Simulation summary

Compound; Space group; System; Functional; V/N [Å³ per atom]
TaAu; Cmme, orthorhombic; at 10 GPa; LDA; 16.2
Zr4RhGa; I422, tetragonal; -; r2SCAN; 19.9